m-zirconium dioxide, Nb_Zr-Ca_Zr
functional: PBE0
remark: the host may rearrange around Ca_Zr–Nb_Zr(+1); the host may rearrange around Ca_Zr(0)
binding energy (positive if they attract) (Ca_Zr(0) + Nb_Zr(+1) → Ca_Zr–Nb_Zr(+1)): 0.19 eV